Calculated properties

Calculations on rhombohedral Sb(0001) surface in R3̄m, No. 166 (3.7 Å thin film) with PET-OMAD-S (machine-learned potential) yield a surface energy per unit area of 0.22 J/m².

Calculations on monoclinic AgAl₃(0 0 1) surface in C2/m, No. 12 (9.9 Å thin film) with MACE-MPA-0 (machine-learned potential) yield a surface energy per unit area of 0.71 J/m².

Calculations on the (10-10) surface of C14 HfAl2 in P63/mmc (4.5 Å film) with MACE-MPA-0 (machine-learned potential) yield a surface energy per unit area of 1.57 J/m².

Calculations on tetragonal ScAuGe(1 0 0) surface in P4/nmm, No. 129 (4.8 Å thin film) with PET-OMAD-S (machine-learned potential) yield a surface energy per unit area of 0.85 J/m².

With DFT-PBE, we obtain for the (100) surface of TiNbO4 in Cmmm (10.0 Å film) a surface energy per unit area of 0.77 J/m².

Calculations on tetragonal CaNi₂As₂(1 0 0) surface in I4/mmm, No. 139 (8.2 Å thin film) with DFT-PBE yield a surface energy per unit area of 0.90 J/m².

Calculations on monoclinic Ga₃AlP₂As₂(0 1 0) surface in Cm, No. 8 (7.9 Å thin film) with DFT-PBEsol yield a surface energy per unit area of 0.78 J/m².

Calculations on layered hexagonal AlN(112̄0) surface (6.6 Å thin film) with DFT-PBEsol yield a surface energy per unit area of 2.14 J/m².